First-principles data

compound & case & functional & remark & result \\
\hline
Si (silicon) & complex of substitutional S and an interstitial Ni atom (S(Si)–Ni(i)), charge +2, atom: Si with 3 Si at 2.35 to 2.36 Å and 1 S at 2.36 Å, 2.4 Å from the defect & r2SCAN ΔSCF & such values missed their lab check; one k-point can split like atoms by about 0.3 eV; the frozen core may make Si's shifts 10 to 20% too large & initial-state Si 2p binding-energy shift with respect to the pristine crystal 1.50 eV \\
Si(111)–SiO2 interface & Si atom (bonded to 4 O at 1.59 to 1.64 Å; 4.0 Å from the defect's centre; 2.2 Å into the amorphous SiO2 from the interface) at an O dangling bond (backed by one Si) (charge 0; spin moment 1 μB; 4.2 Å into the amorphous SiO2 from the interface) in a stack & PBEsol ΔSCF on HSE06 geometries & atoms' shifts narrowly missed their lab check; one small model of the interface; atoms move off their sites; the defect has rebonded away from its first site; the frozen core made Si's shifts 12% too large in test molecules; includes this model's interface dipole & Si 2p initial-state shift with respect to the average binding energy in the interior of the silicon without the defect 1.53 eV; final-state contribution to the Si 2p core-level shift relative to the mean line inside defect-free Si 1.97 eV \\